formula, symmetry, system, method, remark, frequency of the lowest Γ-point optical mode (negative values denote imaginary frequencies) [cm^-1]
Sn₂ScCuO₆, No. 146, -, MACE-MPA-0 (machine-learned potential), -, 84.76
VC, P63/mmc, -, PBE, -, 322.9
WS₂, -, "two-dimensional (2D) nanosheet, +1.6% in-plane uniaxial strain perpendicular to the shortest lattice vector", Stillinger-Weber (force field), -, 275.9
GePbC, P3m1, -, MACE-MPA-0 (machine-learned potential), -, 23.15
Pb₂BaS₃, No. 164, -, PBEsol, -, 43.15
Si2CO6, C222, -, SevenNet-0+D3(BJ) (machine-learned potential), -, -145.6
Ni₄PtPdMn₂, No. 25, -, PET-OMat-S (machine-learned potential), -, 109.0
Zn₂Hg₃Cd₃Se₈, No. 35, (001) in-plane biaxial strain of +2.4%, PBEsol, -, 23.37
In₃Sc₃YN₇, No. 160, -, PET-OMAD-S (machine-learned potential), -, 62.34
α-VNaO₂, -, (001) in-plane biaxial strain of +3%, SevenNet-l3i5+D3(BJ) (machine-learned potential), not the ground state, 146.0
delafossite ScCuO₂, No. 166, -, PBE, -, 133.1
K₄HF₃, No. 123, -, PBEsol, -, 61.51
NiPt₂Ru, No. 123, under uniaxial strain of -1.2% in the [110] direction, PBE, -, 107.1
Sr2TiPbO6, P4/mmm, -, MACE-MPA-0 (machine-learned potential), -, -280.1
AgCsO, No. 139, (001) in-plane biaxial strain of -2%, PBE, -, 32.49
zinc-blende InP, F-43m, "+3% biaxial strain in the (001) plane, other dimensions held", PBE+D3(BJ), -, 271.8